DFT results

| crystal | symmetry | functional | maximum polar-mode LO frequency ω_LO [1/cm] |
|---|---|---|---|
| KP | P212121 | r²SCAN and r²SCAN+rVV10 | 374 |
| TaI₂Cl₂ | Immm, orthorhombic | r²SCAN and r²SCAN+rVV10 | 382 |
| VLiCs₂O₄ | Cmc2₁, orthorhombic | r2SCAN | 887 |
| Sr2CaAlO4F | Fmmm | r2SCAN | 839 |
| Bi₂Sr₄O | I4mm, tetragonal | r²SCAN and r²SCAN+rVV10 | 325 |
| CsHoZnTe3 | Cmcm | r²SCAN and r²SCAN+rVV10 | 198 |
| monoclinic MnBiO₃ | C2/c, monoclinic | r²SCAN+U and PBEsol+U | 607 |
| BaCo₂P₂O₈ | R3̄, rhombohedral | r²SCAN+U and HSE06 | 1168 |
| Zn2BeO3 | Imm2 | r2SCAN | 883 |
| Er₃SmS₆ | P2₁/m, monoclinic | r2SCAN | 357 |
| MnKP₄O₁₂ | C2/m, monoclinic | r²SCAN+U and HSE06 | 1330 |
| MgXe₂F₁₆As₂ | Pbam, orthorhombic | r²SCAN and r²SCAN+rVV10 | 761 |
| RuMgNd₂O₆ | P2₁/c, monoclinic | r²SCAN and HSE06 | 712 |
| HfCrAgS₄ | Cm, monoclinic | r²SCAN and PBEsol+U | 360 |
| ScLiO₂ | I4₁/amd, tetragonal | r2SCAN | 767 |
| NiCaP₄O₁₂ | C2/c, monoclinic | r²SCAN+U and HSE06 | 1351 |
| BaFe2OS2 | Pmmn | r²SCAN and HSE06 | 690 |
| ZnCdGe₂As₄ | I4̄, tetragonal | r2SCAN | 276 |
| beta-MoMgO₄ | C2/m, monoclinic | r2SCAN | 1025 |
| CeHf7O16 | P1 | r2SCAN | 768 |
| α-Co₂P₂O₇ | - | r²SCAN+U and HSE06 | 1242 |
| Mn₄Sr₇O₁₅ | P2₁/c, monoclinic | r²SCAN+U and HSE06 | 822 |
| Ba₂Te₂O₅ | Pm, monoclinic | r2SCAN | 749 |
| InKBr₄ | Pnna, orthorhombic | r²SCAN and r²SCAN+rVV10 | 252 |